We ran HISS on a single H atom trapped in an O vacancy in amorphous InGaZnO4, cooled at 3 K/ps (site mean, E_F set to the CBM, μ values = ½E(O2) and ½E(H2)) (remark: a learned potential made the glass; not checked against measurements; some of its traps are shallow in r2SCAN, and may ionise in a larger cell) and found that its formation energy in charge state -1 is 4.64 eV.